r²SCAN+SOC predicts that an As substitutional on S (site 3 of 3) in hexagonal TaMo3S6Se2 [P-6m2] (1-in-18 replacement) has an average DOS within approximately ±0.4 eV of the Fermi level of 0.285 states/eV per atom. DFT-r2SCAN predicts that Cd substituting for Mg (10-fold site) in BaMg8Al4 [I4/mmm] (1 in 32) has an average DOS within approximately ±0.4 eV of the Fermi level of 0.360 states/eV per atom. DFT-PBEsol gives a neutral Pt vacancy (next to 2 Ag, 8 Pt and 2 Zr) in tetragonal ZrPt6Ag [P4/mmm] (32-atom supercell) an average DOS within approximately ±0.4 eV of the Fermi level of 0.755 states/eV per atom. AM05 predicts that a Ga substitutional on Ge (next to 3 Hf and 6 Rh) in trigonal HfRhGe [P31m] (1-in-9 replacement) has an average DOS within approximately ±0.4 eV of the Fermi level of 0.585 states/eV per atom. DFT-PBEsol predicts that a Sn substitutional on As in hexagonal Ti4AuAsN2 [P-6m2] (1-in-4 replacement) has an average DOS within approximately ±0.4 eV of the Fermi level of 0.591 states/eV per atom. MS1 predicts that In substituting for Sb in Zr6CuSb2 [P-62m] (25% In) has an average DOS within approximately ±0.4 eV of the Fermi level of 0.941 states/eV per atom. DFT-r2SCAN gives Ag substituting for Pd in V2CoPd [P4/mmm] (1 in 8) an average DOS within approximately ±0.4 eV of the Fermi level of 0.985 states/eV per atom. DFT-r2SCAN predicts that tetragonal SrMg6AlIn [P4mm] has an average DOS within approximately ±0.4 eV of the Fermi level of 0.376 states/eV per atom, a Voigt–Reuss–Hill shear modulus of 22.24 GPa, a VRH-averaged elastic modulus E of 56.29 GPa, an enthalpy of mixing ΔH_mix from the P4/mmm end members SrMg6Al2 and SrMg6In2 of -0.724 meV/atom, a Poisson's ratio (Voigt–Reuss–Hill average) of 0.265 and a polycrystalline P-wave velocity of 5.007 km s⁻¹. DFT-HSE06 predicts that a Ge substitutional on Sn in orthorhombic ZrAgZnSn [Pmmm] (1-in-8 replacement) has an average DOS within approximately ±0.4 eV of the Fermi level of 0.288 states/eV per atom. DFT-r2SCAN predicts that a neutral Al-on-Fe antisite in FeAl2 [Fd-3m] (24-atom cell) has an average DOS within approximately ±0.4 eV of the Fermi level of 0.600 states/eV per atom. GAM gives orthorhombic Nb6Fe2CuNi [Fmm2] an average DOS within approximately ±0.4 eV of the Fermi level of 1.176 states/eV per atom. DFT-PBEsol gives hexagonal Y3Sc3RhPb2 [P-62m] (remark: doubtful: the average over energy may be far from the value at the Fermi level itself, and can even change the other way) an average DOS within approximately ±0.4 eV of the Fermi level of 1.138 states/eV per atom. HISS gives tetragonal Sr2MgAu3Al4 [P-4m2] an average DOS within approximately ±0.4 eV of the Fermi level of 0.404 states/eV per atom. DFT-r2SCAN gives a Sr substitutional on Y (12-fold site) in monoclinic Y4CuIn [P21/m] (1-in-16 replacement) an average DOS within approximately ±0.4 eV of the Fermi level of 0.872 states/eV per atom. HISS gives neutral Pd on the Y site in trigonal YPdSn [P31m] (27-atom supercell) an average DOS within approximately ±0.4 eV of the Fermi level of 0.383 states/eV per atom. r²SCAN+SOC predicts that Zr substituting for Hf in ScHfTe4 [P2/m] (1 in 4) has an average DOS within approximately ±0.4 eV of the Fermi level of 0.380 states/eV per atom. DFT-r2SCAN predicts that trigonal VMo2TaS8 [P3m1] (remark: doubtful) has an average DOS within approximately ±0.4 eV of the Fermi level of 0.231 states/eV per atom and a spin polarization P close to the Fermi level of -14.00 %. DFT (LDA) predicts that cubic Ta3SiGe4 [P-43m] has an average DOS within approximately ±0.4 eV of the Fermi level of 0.778 states/eV per atom. DFT-PBEsol gives a neutral Al vacancy (site 1 of 3) in monoclinic Ti4TaAl5 [P2/m] (30-atom supercell) an average DOS within approximately ±0.4 eV of the Fermi level of 0.838 states/eV per atom. DFT-PBEsol gives neutral H at an interstitial site in monoclinic RuCu4Al5 [Cm] (30-atom supercell) an average DOS within approximately ±0.4 eV of the Fermi level of 0.306 states/eV per atom. LAK gives a Cd substitutional on Mg (6-fold site) in orthorhombic CaMg4Rh [Pmma] (1-in-16 replacement) an average DOS within approximately ±0.4 eV of the Fermi level of 0.485 states/eV per atom. vdW-DF2 predicts that cubic V15Ru [Pm-3m] has an average DOS within approximately ±0.4 eV of the Fermi level of 1.490 states/eV per atom. DFT-r2SCAN gives a Na substitutional on Pt (site 3 of 3) in tetragonal Pt3Al [P4/mbm] (x_Na = 8.33%) an average DOS within approximately ±0.4 eV of the Fermi level of 0.431 states/eV per atom. DFT-HSE06 predicts that a Cl substitutional on O (site 2 of 3) in monoclinic BaNbP2O8 [C2/m] (1-in-24 replacement) (remark: doubtful: the average over energy may be far from the value at the Fermi level itself, and can even change the other way) has an average DOS within approximately ±0.4 eV of the Fermi level of 0.174 states/eV per atom. DFT (LDA) gives a neutral Si vacancy in orthorhombic Ti2VSi2Ge [Cmmm] (36-atom supercell) an average DOS within approximately ±0.4 eV of the Fermi level of 0.740 states/eV per atom. DFT-HSE06 predicts that a neutral Ag vacancy (site 4 of 7) in orthorhombic AuAg12Sn3 [Amm2] (32-atom supercell) has an average DOS within approximately ±0.4 eV of the Fermi level of 0.256 states/eV per atom. DFT-r2SCAN predicts that a Mn substitutional on Fe (site 2 of 2) in tetragonal Fe4CoNi15 [P4/mmm] (x_Mn = 25%) has an average DOS within approximately ±0.4 eV of the Fermi level of 0.666 states/eV per atom, a spin polarization P close to the Fermi level of -58.22 %, a total spin magnetic moment of the cell of 25.65 Bohr magnetons and a highest spin moment of any atom of 3.653 Bohr magnetons. optPBE-vdW gives a Sn substitutional on Nb in hexagonal TiNbCo6 [P-6m2] (1-in-6 replacement) an average DOS within approximately ±0.4 eV of the Fermi level of 1.339 states/eV per atom. DFT (LDA) predicts that Mn substituting for Co in RhCo8S8 [I4/mmm] (1 in 16) has an average DOS within approximately ±0.4 eV of the Fermi level of 0.525 states/eV per atom, a spin polarization P close to the Fermi level of -8.93 %, a total spin magnetic moment of the cell of 1.789 Bohr magnetons and a highest spin moment of any atom of 2.293 Bohr magnetons. DFT-HSE06 gives monoclinic TiNi3Si8 [C2/m] an average DOS within approximately ±0.4 eV of the Fermi level of 0.302 states/eV per atom. BEEF-vdW predicts that monoclinic NiAgS4 [P2/c] has an average DOS within approximately ±0.4 eV of the Fermi level of 0.591 states/eV per atom. r²SCAN+SOC predicts that tetragonal Ca3YPt4 [I4/mmm] has an average DOS within approximately ±0.4 eV of the Fermi level of 0.307 states/eV per atom.